Simulation summary

When Ni$_{2}$LaSr (space group Amm2) is calculated with r2SCAN meta-GGA, the mean interband ε2 from 800 to 2500 nm is 31.

When the 119Sn Mössbauer spectrum of LiBiSn2Se4 (space group P2/m) is calculated with r2SCAN+rVV10, the mean isomer shift against CaSnO3 or SnO2 is 3.72 mm/s.

We ran r2SCAN meta-GGA on Y$_5$Rh$_4$Cu (space group P4/mmm, No. 123) and found that its states at the Fermi level per eV per atom of its element (Y 4d) is 0.43, its states at the Fermi level per eV per atom of its element (Rh 4d) is 0.36 and its states at the Fermi level per eV per atom of its element (Cu 3d) is 0.12.

When La$_3$Sc$_2$Ag$_3$ (space group Immm, No. 71) is calculated with r2SCAN meta-GGA, the resistivity times mean free path along worst axis is 42.9 ×10⁻¹⁶ Ω m² and the spin polarisation of current is 2 %.